Q: What does r2SCAN give for an H atom (neighbours Zn at 1.82 Å (which has 3 O), In at 1.88 Å (3 O); nearest O at 2.48 and 2.75 Å) at an O vacancy with one H 2.7 Å away (charge 0; as H on metal; the missing O was bonded to 1 In, 1 Ga and 1 Zn; the metals nearest to the vacant site are In at 2.0 Å, Zn at 2.1 Å, Zn at 2.3 Å, Zn at 3.1 Å and In at 3.2 Å) in amorphous form of InGaZnO<sub>4</sub> (remark: not checked against measurements; a learned potential made the glass; the structure isn't a minimum in HSE06; it may ionize in a larger cell; this form is never the stable one in HSE06)?
A: The isotropic ¹H hyperfine coupling is 164 MHz, the principal ¹H hyperfine value (smallest in size) is 161 MHz, the principal ¹H hyperfine value (middle in size) is 163 MHz and the principal ¹H hyperfine value (largest in size) is 168 MHz.

Task: estimate the HSE06 on r²SCAN geometries result for an H that isn't a hydroxyl's at an O vacancy holding one H (charge 0; with one electron trapped on metals) in amorphous In-Ga-Zn-O (In:Ga:Zn = 2:3:1) (remark: not checked against measurements; a learned potential made the glass; such forms are almost never the stable ones; some sites may ionize in a larger cell; some sites aren't minima in HSE06; some sites have a separate and much higher structure than the next lower charge's).
Answer: isotropic ¹H hyperfine coupling (mean over the 8 sites where it's bonded to 1 In and 1 Ga) 63 MHz and isotropic ¹H hyperfine coupling (mean over the 3 sites where it's bonded to 1 In and 1 Zn) 106 MHz

Q: What does r2SCAN give for an H atom (neighbours Ga at 1.61 Å (which has 3 O), Ga at 1.79 Å (4 O); nearest O at 2.48 and 2.49 Å) at an O vacancy with one H 3.1 Å away (charge 0; as H on metal; the missing O was bonded to 2 Ga and 1 Zn; the metals nearest to the vacant site are In at 1.9 Å, Zn at 2.2 Å, Ga at 2.7 Å, In at 3.0 Å and Ga at 3.1 Å) in amorphous In-Ga-Zn-O (In:Ga:Zn = 1:1:2) (remark: not checked against measurements; a learned potential made the glass; it may ionize in a larger cell; this form is never the stable one in HSE06)?
A: The isotropic ¹H hyperfine coupling is 5.1 MHz, the principal ¹H hyperfine value (smallest in size) is 4.1 MHz, the principal ¹H hyperfine value (middle in size) is 4.2 MHz and the principal ¹H hyperfine value (largest in size) is 7.0 MHz.

Q: What does LAK on r²SCAN geometries give for an H atom (neighbours Ga at 1.63 Å (which has 4 O), In at 1.84 Å (4 O); nearest O at 2.34 and 2.35 Å) at an O vacancy with one H 3.1 Å away (charge 0; as H on metal; the missing O was bonded to 2 In and 2 Ga; the metals nearest to the vacant site are Zn at 2.2 Å, In at 2.2 Å, In at 2.3 Å, In at 2.5 Å and Ga at 3.6 Å) in amorphous In-Ga-Zn oxide (In:Ga:Zn = 3:2:1) (remark: not checked against measurements; a learned potential made the glass; it may ionize in a larger cell; this form is never the stable one in HSE06)?
A: The isotropic ¹H hyperfine coupling is 26.3 MHz, the principal ¹H hyperfine value (smallest in size) is 25.2 MHz, the principal ¹H hyperfine value (middle in size) is 25.7 MHz and the principal ¹H hyperfine value (largest in size) is 28.0 MHz.

Q: What does LAK on r²SCAN geometries give for an H atom (neighbours Ga at 1.63 Å (which has 3 O), In at 2.36 Å (5 O); nearest O at 2.60 and 2.65 Å) at an O vacancy holding one H (charge 0; as H on metal; the missing O was bonded to 1 In and 2 Ga; nearest metals Ga at 1.8 Å, Ga at 2.2 Å, In at 2.2 Å, Ga at 2.9 Å and Ga at 3.3 Å) in a-In-Ga-O (cation ratio In:Ga = 1:5) (remark: not checked against measurements; a learned potential made the glass; it may ionize in a larger cell; this form is never the stable one in HSE06)?
A: The isotropic ¹H hyperfine coupling is 3.4 MHz, the principal ¹H hyperfine value (smallest in size) is 2.3 MHz, the principal ¹H hyperfine value (middle in size) is 2.5 MHz and the principal ¹H hyperfine value (largest in size) is 5.5 MHz.

Q: What does LAK on r²SCAN geometries give for an H atom (neighbours Zn at 1.62 Å (which has 3 O), In at 2.00 Å (5 O); nearest O at 2.62 and 2.86 Å) at an O vacancy holding one H (charge 0; as H on metal; the missing O was bonded to 2 In and 2 Zn; nearest metals Zn at 1.8 Å, In at 2.1 Å, Zn at 2.5 Å, In at 2.5 Å and Zn at 3.7 Å) in amorphous In-Ga-Zn-O (In:Ga:Zn = 3:1:1) (remark: not checked against measurements; a learned potential made the glass; it may ionize in a larger cell; this form is never the stable one in HSE06)?
A: The isotropic ¹H hyperfine coupling is 24.6 MHz, the principal ¹H hyperfine value (smallest in size) is 22.4 MHz, the principal ¹H hyperfine value (middle in size) is 22.9 MHz and the principal ¹H hyperfine value (largest in size) is 28.5 MHz.

Q: What does HSE06 on r²SCAN geometries give for an H atom (neighbours In at 1.78 Å (which has 4 O), In at 2.12 Å (4 O), Zn at 2.19 Å (4 O); nearest O at 2.26 and 2.66 Å) at an O vacancy with one H 2.5 Å away (charge 0; as H on metal; the missing O was bonded to 1 In, 1 Ga and 2 Zn; the metals nearest to the vacant site are Ga at 1.8 Å, Zn at 2.1 Å, In at 2.4 Å, Zn at 2.5 Å and Ga at 3.3 Å) in amorphous In-Ga-Zn-O (In:Ga:Zn = 1:1:4) (remark: not checked against measurements; a learned potential made the glass; this form is never the stable one in HSE06)?
A: The isotropic ¹H hyperfine coupling is 35.2 MHz, the principal ¹H hyperfine value (smallest in size) is 33.3 MHz, the principal ¹H hyperfine value (middle in size) is 33.6 MHz and the principal ¹H hyperfine value (largest in size) is 38.6 MHz.

Q: What does LAK on r²SCAN geometries give for an H atom (neighbours In at 1.77 Å (which has 4 O), In at 1.91 Å (5 O); nearest O at 2.34 and 2.67 Å) at an O vacancy with one H 3.4 Å away (charge 0; as H on metal; the missing O was bonded to 3 In and 1 Ga; the metals nearest to the vacant site are In at 1.6 Å, Ga at 2.2 Å, In at 2.3 Å, In at 3.3 Å and Ga at 3.6 Å) in a-In-Ga-O (cation ratio In:Ga = 1:1) (remark: not checked against measurements; a learned potential made the glass; this form is never the stable one in HSE06)?
A: The isotropic ¹H hyperfine coupling is 12.9 MHz, the principal ¹H hyperfine value (smallest in size) is 11.5 MHz, the principal ¹H hyperfine value (middle in size) is 12.0 MHz and the principal ¹H hyperfine value (largest in size) is 15.2 MHz.

Task: estimate the r2SCAN result for an H atom (neighbours Ga at 1.66 Å (which has 4 O), In at 2.10 Å (6 O); nearest O at 2.53 and 2.60 Å) at an O vacancy holding one H (charge 0; as H on metal; the missing O was bonded to 2 In and 2 Ga; nearest metals Ga at 1.7 Å, Ga at 2.3 Å, In at 2.4 Å, In at 2.6 Å and Ga at 3.6 Å) in a-In-Ga-O (cation ratio In:Ga = 1:2) (remark: not checked against measurements; a learned potential made the glass; it may ionize in a larger cell; this form is never the stable one in HSE06).
Answer: isotropic ¹H hyperfine coupling 9.9 MHz, principal ¹H hyperfine value (smallest in size) 9.1 MHz, principal ¹H hyperfine value (middle in size) 9.3 MHz and principal ¹H hyperfine value (largest in size) 11.2 MHz

Task: estimate the LAK on r²SCAN geometries result for an H atom (neighbours Zn at 1.57 Å (which has 3 O), Zn at 1.74 Å (3 O); nearest O at 2.41 and 2.48 Å) at an O vacancy with one H 2.0 Å away (charge 0; as H on metal; the missing O was bonded to 4 Zn; the metals nearest to the vacant site are Zn at 1.9 Å, Zn at 1.9 Å, Zn at 2.3 Å, Zn at 2.4 Å and Zn at 3.4 Å) in a-In-Zn-O (cation ratio In:Zn = 1:5) (remark: not checked against measurements; a learned potential made the glass; it may ionize in a larger cell; this form is never the stable one in HSE06).
Answer: isotropic ¹H hyperfine coupling 48.8 MHz, principal ¹H hyperfine value (smallest in size) 46.6 MHz, principal ¹H hyperfine value (middle in size) 47.2 MHz and principal ¹H hyperfine value (largest in size) 52.5 MHz

Task: estimate the LAK on r²SCAN geometries result for an H atom (neighbours Zn at 1.69 Å (which has 2 O), In at 1.84 Å (4 O); nearest O at 2.78 and 2.79 Å) at an O vacancy holding one H (charge 0; as H on metal; the missing O was bonded to 2 In and 1 Zn; nearest metals Zn at 1.8 Å, In at 2.2 Å, In at 2.3 Å, Zn at 2.9 Å and Ga at 3.5 Å) in amorphous In-Ga-Zn oxide (In:Ga:Zn = 2:1:2) (remark: not checked against measurements; a learned potential made the glass; it may ionize in a larger cell; this form is never the stable one in HSE06).
Answer: isotropic ¹H hyperfine coupling 24.7 MHz, principal ¹H hyperfine value (smallest in size) 17.6 MHz, principal ¹H hyperfine value (middle in size) 17.9 MHz and principal ¹H hyperfine value (largest in size) 38.5 MHz

Task: estimate the HSE06 on r²SCAN geometries result for an H atom (neighbours Zn at 1.68 Å (which has 4 O), In at 2.02 Å (4 O); nearest O at 2.69 and 2.78 Å) at an O vacancy holding one H (charge 0; as H on metal; the missing O was bonded to 1 In, 1 Ga and 1 Zn; nearest metals Ga at 1.8 Å, Zn at 2.2 Å, In at 2.5 Å, Zn at 3.2 Å and Ga at 3.2 Å) in amorphous In-Ga-Zn oxide (In:Ga:Zn = 1:2:1) (remark: not checked against measurements; a learned potential made the glass; this form is never the stable one in HSE06).
Answer: isotropic ¹H hyperfine coupling 35.6 MHz, principal ¹H hyperfine value (smallest in size) 30.3 MHz, principal ¹H hyperfine value (middle in size) 30.9 MHz and principal ¹H hyperfine value (largest in size) 45.5 MHz